First-principles data

reaction CO2* → CO* + O* on Ni-terminated δ-Ni2Si(100) (axes b < a < c) precovered with 5.7 CO per nm², 1.05 nm² cell by optB88-vdW//rev-vdW-DF2 (remark: not checked against measurements) => ΔE_rxn (species adsorbed separately) -0.70 eV
(111) face of bare platinum, ordered monolayer of the phosphonic acid C8H19O3P (R-PO(OH)2 → RPO3H* + ½ H2, R = octyl), 4.28 molecules per nm², 2 per cell by optB88-vdW on rev-vdW-DF2 geometries (remark: not checked against measurements; includes a rearrangement of the surface) => grafting energy per molecule from the vapour onto the ungrafted surface (favourable when negative) -1.79 eV
third transition state in the aqueous cleavage of the Hf-N bond of HfF3-NHHf(OH)3 (a cluster model of the oxidised surface of a nitride of Hf) by HF2⁻, 3 further explicit waters, etchant at 1 mol/L, a path on which the metal first binds the new group; at this point: Hf-N breaks by B3LYP-D4/C-PCM => length of the Hf–N bond to the leaving group 3.294 Å, unsigned wavenumber of the imaginary mode 78 cm-1
InP (001) (2x4 mixed-dimer reconstruction, otherwise clean), reaction H2(g) + Cl* → H* + HCl(g) (exchange with a surface group; the molecule's H atom bonds to the surface group's Cl atom, and the rest of the molecule stays on the surface) at a surface In atom, a neighbouring P bears H, 2.77 nm² cell by transition-state theory on rev-vdW-DF2//r2SCAN+rVV10 (remark: not checked against measurements) => base-10 logarithm of the per-site rate (s⁻¹, per free site) of barrier crossing from the gas at 1 Torr and 400 °C -5.8, base-10 logarithm of the per-site rate (s⁻¹, per free site) of barrier crossing from the gas at 1 Torr and 550 °C -4.0, base-10 logarithm of the per-site rate (s⁻¹, per free site) of barrier crossing from the gas at 1 Torr and 700 °C -2.7
Al1 N1, substitutional Fe on the Al site, charge +1, spin 2, about C3v symmetry, nucleus: N with 3 Al at 1.90 to 1.94 Å and 1 Fe at 1.91 Å, 1.91 Å from the atom with the most spin, mean of 3 alike by DD-PBE0 on HSE06 geometries => ¹⁴N isotropic hyperfine coupling constant 4.48 MHz, dipolar hyperfine coupling T of ¹⁴N (A∥ = A_iso + 2T) 1.29 MHz, quadrupolar coupling constant CQ for nitrogen-14 0.98 MHz, integrated spin magnetization in the atom's Voronoi volume 0.143 electrons
reaction SiHC(CH3)(NCH3)2* → Me-amd* + SiH* on Ni/Si-terminated NiSi(010) (axes b < a < c), Me-amd: N,N'-dimethylacetamidinate by harmonic transition-state theory on optB88-vdW//rev-vdW-DF2 (remark: the same calculation in rev-vdW-DF2 missed its lab check on barriers) => log10 of the forward rate coefficient in s⁻¹ at 200 °C 9.7, log10 of the forward rate coefficient in s⁻¹ at 300 °C 10.3, log10 of the forward rate coefficient in s⁻¹ at 400 °C 10.8, log10 of the reverse rate constant in s⁻¹ at 300 °C, per site at unit coverages 1.2
amorphous In-Ga-Zn-O (In:Ga:Zn = 1:3:2), Ga atom (bonded to 5 O; 3.28 Å from the defect) at an O vacancy with one H 2.6 Å away (charge -1; as H on metal; the missing O was bonded to 1 Ga and 3 Zn; the metals nearest to the vacant site are Ga at 1.5 Å, Zn at 1.7 Å, Zn at 1.8 Å, Zn at 3.0 Å and Ga at 3.3 Å) by HSE06 on r2SCAN geometries (remark: such values missed their lab check; a learned potential made the glass; metals trap two of the electrons, and in HSE06 such forms are almost never as stable as charge +1) => C_Q(⁷¹Ga) -11.0 MHz
clean Si(100) p(2×2) with buckled dimers, reaction Si(OEt)4 → Si(OEt)3* + OEt* (dissociative adsorption), 1.18 nm² cell by r2SCAN+rVV10 => dTS(Si-Si) for the new bond 2.59 Å, TS bond length of the new O-Si bond 1.76 Å, saddle-point distance R(Si···O) of the bond broken in the reaction 1.90 Å